DFT results

Q: What does optB88-vdW give for Lu2AsBi (R-3m, rhombohedral)?
A: The computed band gap is 0.00 eV.

Q: What does DFT-HSE06 give for Sr3GeO (Imma, orthorhombic) (on the lattice of Ba3GeO)?
A: The computed band gap is 0.47 eV.

Q: What does DFT-HSE06 give for GaBP2 (R3m, rhombohedral) (+3% biaxial strain in the (0001) plane, other dimensions held)?
A: The computed band gap is 1.50 eV.

Q: What does DFT-HSE06 give for Ga2S2Se (Cc, monoclinic) (-2% biaxial strain in the (001) plane)?
A: The computed band gap is 2.78 eV.

Q: What does DFT-HSE06 give for Co2AgSi2 (P4/mbm) (on the lattice of Co2CuSi2)?
A: The computed band gap is 0.00 eV.

Task: estimate the DFT-HSE06 result for ZnTe (P6_422, hexagonal) (+6.75% shear strain between [0001] and [1-100]).
Answer: computed band gap 1.24 eV
Experiment gives unstrained ZnTe (zincblende, F-43m) a band gap of 2.3 eV.

Q: What does DD-RSH-CAM give for TiSeHI (Cm, monoclinic)?
A: The computed band gap is 1.65 eV.

Q: What does optB88-vdW give for Ba2HfZrAu4Ga4 (Imm2)?
A: The computed band gap is 0.00 eV.

Task: estimate the r²SCAN+rVV10 result for Pb3Sn2Se2Te3 (Imm2, orthorhombic).
Answer: computed band gap 0.21 eV

Task: estimate the DFT (LDA) result for CsZn4BiAs2 (P4/mmm, tetragonal) (at 2 GPa).
Answer: computed band gap 0.00 eV

Q: What does DFT-PBEsol give for ScNiCoIn (F-43m, cubic)?
A: The computed band gap is 0.00 eV.

Q: What does DFT-HSE06 give for CsNaS (R-3m, rhombohedral)?
A: The computed band gap is 2.80 eV.

Q: What does DFT-PBEsol give for FeTaF6 (Fm-3m, cubic) (+1% uniaxial strain along [001])?
A: The computed band gap is 0.00 eV.

Q: What does DFT-PBEsol give for CsAgCl2 (P4/nmm)?
A: The computed band gap is 2.17 eV.
Experimentally, CsAgCl2 (Cmcm) has an optical gap of 4.38 eV (powder, indirect, microcrystals grown with NaCl additive (Na/Ag = 0.5), Tauc plot).

Task: estimate the DFT-r2SCAN result for smithsonite (ZnCO3) (R-3c, rhombohedral) (at 3 GPa).
Answer: computed band gap 4.46 eV

Task: estimate the r²SCANh result for fluorite CeO2 (+3% shear strain between [001] and [110]).
Answer: computed band gap 3.09 eV
As measured, unstrained CeO2 (Fm-3m) has a band gap of 3.2 eV (bulk).

Task: estimate the vdW-DF2 result for K4Pb2Bi3Sb (Cm).
Answer: computed band gap 0.00 eV

Task: estimate the MS1 result for Fe6Ni3Si2Ge (Imm2).
Answer: computed band gap 0.00 eV

Q: What does DFT-HSE06 give for ordered Hg0.25Zn0.75Se0.5Te0.5 (P3m1, trigonal) (-1.5% uniaxial strain along [11-20])?
A: The computed band gap is 0.45 eV.

Q: What does PBE0-1/3 give for KCu3O2 (P-3m1, trigonal) (on the lattice of RbCu3O2)?
A: The computed band gap is 4.07 eV.

Q: What does r²SCAN+D4 give for HBr phase III (at 1 GPa)?
A: The computed band gap is 5.00 eV.

Task: estimate the DFT-HSE06 result for Mg2BC2 (I4/mmm).
Answer: computed band gap 0.00 eV

Task: estimate the DFT-PBEsol result for La2GeMoO8 (I-4, tetragonal) (+2.4% biaxial strain in the (001) plane, other dimensions held).
Answer: computed band gap 2.50 eV

Q: What does HISS give for WRu5 (P-62m)?
A: The computed band gap is 0.00 eV.

Q: What does HSEsol give for Fe2RuZn3 (P4/mmm, tetragonal) (remark: doubtful: the cell isn't fully relaxed)?
A: The computed band gap is 0.00 eV.

Task: estimate the DFT-HSE06 result for NaMg2InS4 (I-42m, tetragonal).
Answer: computed band gap 3.73 eV

Q: What does DFT-HSE06 give for CdZr2Au3 (P4/mmm)?
A: The computed band gap is 0.00 eV.

Q: What does PBEsol0 give for FrK4Br5 (Immm)?
A: The computed band gap is 5.77 eV.

Q: What does DFT (LDA) give for Sn2TaSe4Te2 (C2/m, monoclinic) (+0.5% biaxial strain in the (001) plane)?
A: The computed band gap is 0.00 eV.

Q: What does HSE12s give for Hf3Pd (P4/mmm, tetragonal)?
A: The computed band gap is 0.00 eV.

Task: estimate the DFT-HSE06 result for Nb5Ge (P2/m).
Answer: computed band gap 0.00 eV

Q: What does DFT-HSE06 give for GaAl4N2P3 (I-4m2, tetragonal)?
A: The computed band gap is 0.57 eV.